Simulation summary

DFT (LDA) gives LaInGaSn [Pmmm, no. 47] a volume of 24 Å³/atom.
DFT-r2SCAN gives NaLiH4O2BrI [Pm, no. 6] (pressurized to 2 GPa) a volume of 15 Å³/atom.
DFT-HSE06 predicts that AlB2-type yttrium disilicide (remark: without LO-TO splitting) has a highest zone-center phonon of 401 cm-1.
SCAN+rVV10 predicts that Mg4Sc4ZnCu [Cmmm, no. 65] (remark: doubtful) has an energy of mixing from Mg2Sc2Cu and Mg2Sc2Zn in the I4/mmm structure of 6.790 meV/atom.
r2SCAN+rVV10 predicts that MoW3S8 [P-6m2, no. 187] has a volume of 20 Å³/atom.
DFT-r2SCAN gives Ge6Se2Te3S [C2, no. 5] a volume of 25 Å³/atom.
DFT-r2SCAN gives Zr3NiO [Cmcm, no. 63] (+1.5% biaxial strain parallel to (010), zero out-of-plane strain) a density of states within about 0.2 eV of the Fermi level of 0.669 states/eV per atom, an energy relative to the unstrained cell of 8.396 meV/atom and a mean in-plane stress, positive in tension of 5.367 GPa.
DFT-PBEsol gives Ti3In [I4/mmm, no. 139] a resistivity at 300 K of 39 μΩ cm.